Computed values

- Ta2SbO6F (Imma, orthorhombic): r2SCAN volume 14.2 Å³/atom
- CaTe3O8 (C2/c): r2SCAN bulk modulus 65 GPa
- Sr3(BO3)As (P63/mmc, hexagonal): strained cells' levels (r2SCAN, without spin-orbit coupling) holes' deformation potential 2.6 eV
- Cs4FeMo3O12 (Cc, monoclinic): r2SCAN+U computed band gap 2.27 eV
- ordered Ga0.75Al0.25P (I-42m, tetragonal): HSE06 lattice thermal conductivity in its best direction at 300 K by the Boltzmann equation in HSE06 58.77 W/(m K), rise in the lattice thermal conductivity in HSE06 at 300 K with one isotope of each element 2.88 %
- CaV2O6 (C2/m): HSE06 volume 15.1 Å³/atom
- La5AuTe4 (I4/m, tetragonal), temperature: 300, mass of: Te, mass: 64.0: Boltzmann equation in r2SCAN+rVV10, with Te's mass set to 64 (remark: without scattering by electrons; metallic, and in good metals electrons carry most of the heat; the lattice part leaves out scattering by electrons, so may be too high) lattice thermal conductivity along b at 300 K by the Boltzmann equation in r2SCAN, with one element's mass changed 6.87 W/(m K), lattice thermal conductivity along c at 300 K by the Boltzmann equation in r2SCAN, with one element's mass changed 12.29 W/(m K)
- Ba3Ag8 (C2/m, monoclinic): r2SCAN density 7.00 g/cm³, energy above competing phases 29 meV/atom, cohesive energy 2.86 eV/atom, states at Fermi level 0.34 per eV per atom
- WRu3 (P63/mmc): PBEsol phonon-limited resistivity at 300 K along the best direction 15.08 μΩ cm, ratio of the highest to the lowest resistivity by direction 2.07, phonon-limited resistivity at 77 K by Ziman's formula 3.14 μΩ cm, rise of the phonon-limited resistivity with temperature at 300 K 0.368 % per K, Drude lifetime of the electrons at 300 K 6.4 fs, plasma energy in PBEsol 5.75 eV
- ilmenite-type ZnSnO3: r2SCANh electronic permittivity 4.00, lowest optical vibration at Γ 122 cm⁻¹, highest vibration at Γ, with the longitudinal shift 668 cm⁻¹
- HgAl2S4 (I-4): r2SCAN formation energy -0.99 eV/atom
- CeS2Br2 (C2/m, monoclinic): r2SCAN+rVV10 density 4.04 g/cm³, energy above competing phases 51 meV/atom, cohesive energy 4.22 eV/atom
- HfS (Fm-3m, cubic): r2SCAN net magnetic moment 0.00 μB/atom
- La2Cu2Cd (Cmmm, orthorhombic): r2SCAN density 7.08 g/cm³, energy above competing phases 0 meV/atom, cohesive energy 3.61 eV/atom, states at Fermi level 0.78 per eV per atom
- La2Pd21P6 (Fm-3m): r2SCAN resistivity at 300 K of a square wire 8 nm wide in r2SCAN, with any correction for spin-orbit coupling 78.7 μΩ cm, Drude lifetime of the electrons at 300 K in r2SCAN, with any correction for spin-orbit coupling 14.1 fs, phonon-limited resistivity at 77 K by Ziman's formula in r2SCAN, with any correction for spin-orbit coupling 11.11 μΩ cm, plasma energy in r2SCAN, with any correction for spin-orbit coupling 2.40 eV, rise of the phonon-limited resistivity with temperature at 300 K in r2SCAN, with any correction for spin-orbit coupling 0.358 % per K, ratio of the highest to the lowest resistivity by direction in r2SCAN, with any correction for spin-orbit coupling 1.00
- Cs2Zr(BO3)2 (R-3m): HSE06 computed band gap 5.17 eV